Computed values

Task: estimate the SOGGA result for Mn7VB8 (C2) (close pair).
Answer: electronic density of states near the Fermi level (within about 0.4 eV) 0.690 states/eV per atom, spin polarization near the Fermi level 24.93 %, total magnetization of the cell 22.7 Bohr magnetons and largest atomic spin magnetic moment 1.879 Bohr magnetons

Task: estimate the r2SCAN result for a N atom occupying an O lattice site in Sr2CoO2Br2 (I4/mmm) (1 in 10) (remark: doubtful: it includes the strain energy of another functional's geometry).
Answer: substitution energy 3.49 eV